Task: estimate the MACE-MPA-0 (machine-learned potential) result for CuInGaTe4 in P222.
Answer: formation energy referenced to the P-42m phases of CuGa2Te4 and CuIn2Te4 3.094 meV per atom

Task: estimate the mBEEF result for Cu2In3GaTe8 in F222 (remark: doubtful: it includes the strain energy of another functional's geometry).
Answer: formation energy referenced to the P-42m phases of CuGa2Te4 and CuIn2Te4 4.642 meV per atom